Calculated properties

compound, space group, system, method, result
Ta7Mo, "Cmmm, #65", "Hf_Ta (next to 8 Ta), 14.3% Hf substitution", mBEEF, density of states N(E) averaged over approximately EF ± 0.4 eV 1.206 states/eV per atom
Au5Cu7, "C2/m, #12", "V_Au^0 (next to 5 Au and 7 Cu), simulation box of 36 atoms", r2SCAN+D3(BJ)-ATM+SOC, density of states N(E) averaged over approximately EF ± 0.4 eV 0.296 states/eV per atom
Mg6Rh2Pt, "P-3m1, #164", "Zn_Pt, sublattice concentration 1/4", hybrid DFT (HSE06), density of states N(E) averaged over approximately EF ± 0.4 eV 0.311 states/eV per atom
ZrSnSe4, -, two-dimensional crystal, DFT-PBEsol, density of states N(E) averaged over approximately EF ± 0.4 eV 0.247 states/eV per atom
HfZrIr4Zn2, I-4m2, -, DFT (LDA), density of states N(E) averaged over approximately EF ± 0.4 eV 0.331 states/eV per atom
Mg2Pd2Ag3Au9, "C2, #5", -, DFT (r2SCAN), density of states N(E) averaged over approximately EF ± 0.4 eV 0.317 states/eV per atom; mixing energy relative to MgPdAu6 and MgPdAg6 in the I4/mmm structure -15.78 meV per atom
9R-BaRuO3, "R-3m, #166", "Ca_Ba (site 2 of 2), sublattice concentration 1/6", DFT-PBEsol, density of states N(E) averaged over approximately EF ± 0.4 eV 0.584 states/eV per atom
Nb5S4, "I4/m, #87", -, rMS-RPBEl, density of states N(E) averaged over approximately EF ± 0.4 eV 0.483 states/eV per atom